First-principles data

Q: What does PBE+D3(BJ) give for Cs2InBiBr5Cl (I4mm) (remark: doubtful: it includes the strain energy of another functional's geometry)?
A: The energy of mixing from Cs2InBiCl6 and Cs2InBiBr6 in the Fm-3m structure is 1.163 meV/atom.

Task: estimate the PBE+SOC result for Cs2InBiBr4Cl2 (I4/mmm) (remark: doubtful: it includes the strain energy of another functional's geometry).
Answer: energy of mixing from Cs2InBiCl6 and Cs2InBiBr6 in the Fm-3m structure 1.872 meV/atom